DFT results

Vashishta (force field) gives α-quartz SiO2 (+1% biaxial strain parallel to (0001)) an energy relative to the unstrained structure of 0.573 meV per atom and an average in-plane stress (tensile positive) of 0.730 GPa.
r2SCAN+D3(BJ) gives ordered PtTe0.5Se1.5 (space group No. 10) (+1% biaxial strain parallel to (001)) an energy relative to the unstrained structure of 2.229 meV per atom and an average in-plane stress (tensile positive) of 1.619 GPa.
DFT (LDA) predicts that ordered Sn0.5Ge0.5S (space group No. 8) (+0.75% biaxial strain parallel to (001)) has an energy relative to the unstrained structure of 0.430 meV per atom and an average in-plane stress (tensile positive) of 0.539 GPa.
MACE-MPA-0 (machine-learned potential) gives Mn2ZnS3 (space group No. 71) (uniaxial strain ∥ [001]: +1.5%) (remark: not the ground state) an energy relative to the unstrained structure of 1.015 meV per atom and a uniaxial stress σ (positive in tension) of 1.231 GPa.